Simulation summary

compound & symmetry & system & method & electron affinity [eV] & experiment \\
\hline
ordered W$_{0.5}$Mo$_{0.5}$Se$_2$ & C2/m, #12 & 2D sheet, 1 layer & GGA-PBEsol & 3.77 & - \\
(111) diamond cubic Si surface & - & 12.6 Å film, hydrogen-capped & SCAN & 3.71 & - \\
In3Ga5Se8 & - & sheet & GGA-PBE & 4.07 & - \\
(001) Sc$_2$AlN$_3$ surface & I4/mmm, #139 & 6.5 Å film & DFT-LDA & 2.68 & - \\
(11$\bar{2}$0) Cd$_2$AsCl surface & P3m1, #156 & 9.0 Å film & GGA-PBE & 4.37 & - \\
Bi$_2$Sb$_4$Te$_9$ & - & 2D sheet & r2SCAN meta-GGA & 4.33 & - \\
Ga5P4Sb & Imm2 & (100) surface, 8.0 Å film & GGA-PBE & 3.98 & - \\
(10$\bar{1}$0) GaSc$_2$N$_3$ surface & P$\bar{3}$m1, #164 & 8.1 Å film & GGA-PBEsol & 3.43 & - \\
(11$\bar{2}$0) ordered Mg$_{0.5}$Zn$_{0.5}$O surface & R3m, #160 & 8.1 Å film & r²SCAN+rVV10 & 3.35 & - \\
(001) NaCl-type GaN surface & - & 8.5 Å film & HSE06 hybrid DFT & 3.99 & GaN (wurtzite, P63mc): electron affinity 4.1 eV (298 K) \\
Ga4AlSb5 & Imm2 & (100) surface, 8.7 Å film & HSE06 hybrid DFT & 3.73 & - \\
rhombohedral Bi & R-3m & (0001) surface, 3.9 Å film & GGA-PBEsol & 4.22 & - \\